- VSeBr in P21/m, at 4 GPa: LDA (remark: doubtful: it relaxed to a cell whose proportions differ from the given one's by over 8%) net magnetic moment μ 0.00 Bohr magnetons per atom
- tetragonal KMnSe2 in I-4m2, in the KMnTe2 lattice: PBEsol net magnetic moment μ 1.00 Bohr magnetons per atom
- CaZrCo2 in P4/mmm: HSE12 net magnetic moment μ 0.57 Bohr magnetons per atom
- cubic NbMnRuIr in F-43m: LAK net magnetic moment μ 1.22 Bohr magnetons per atom